DFT results

| crystal | space group | theory | cohesion energy [eV atom⁻¹] |
|---|---|---|---|
| ordered Sn0.5Ge2.5N4 | F-43m | AFQMC | 4.473 |